Computed values

r2SCAN meta-GGA gives the (001) Co4NiIr5 surface (P2/c, No. 13) a surface energy γ of 2.5 J/m².
r2SCAN meta-GGA gives Zn3InSi (P-3, No. 147) (no spin) a formation energy per atom of 0.0 eV/atom.
r2SCAN meta-GGA gives Fe3SeS2 (P-62m) a cell volume per atom of 16 Å³/atom.
r2SCAN+U predicts that Gd2Ni2O5 (Pbam, No. 55) has a cell volume per atom of 12 Å³/atom.
r2SCAN meta-GGA gives Fe3Co2 (R-3m, No. 166) an incompressibility of 194 GPa.
r2SCAN meta-GGA gives BaZnAs2O5 (P-1, No. 2) a formation energy per atom of -1.9 eV/atom.
r2SCAN meta-GGA predicts that Ti2MnIr (Fm-3m, No. 225) has an incompressibility of 226 GPa.
DD-r2SCANH predicts that aluminium fluoride (P6322, No. 182) has a calculated bandgap energy of 14.8 eV. In the lab, AlF3 (R-3c) shows a band gap of 11.0 eV (approximate value).